- DyWO$_{4}$Cl [C2/m, No. 12]: r²SCAN+rVV10 G 21 GPa, Young's modulus 57 GPa
- Tm$_{2}$Pd$_{4}$SnSb [R$\bar{3}$m, No. 166]: GGA-PBE G 14.3 GPa, Young's modulus 41 GPa
- NaSrGa$_{2}$Sn$_{2}$ [P6$_{3}$/mmc, No. 194], spin-restricted: r²SCAN G 29 GPa, Young's modulus 70 GPa
- BaNdMo$_{2}$O$_{6}$ [P4/mmm, No. 123]: GGA-PBE G 60 GPa, Young's modulus 162 GPa